Compound, Space group, Case, Functional, Remark, ¹⁷⁷Hf isotropic hyperfine parameter a_iso [MHz], Dipolar ¹⁷⁷Hf hyperfine coupling constant T (A∥ = a_iso + 2T) [MHz]
monoclinic hafnium oxide, "P2_1/c, monoclinic", "O monovacancy, charge -2, spin 1, on the O site with 4 Hf at a mean 2.20 Å, about C1 symmetry, nucleus: Hf with 6 O at 2.05 to 2.29 Å, 3.3 Å from the atom with the most spin", PBEsol on HSE06 geometries, "hardly checked against measurements for such a metal; the ground state is unsure; the orbital term is left out, and may be large; the isotropic part lacks core polarization", -1.23, -1.50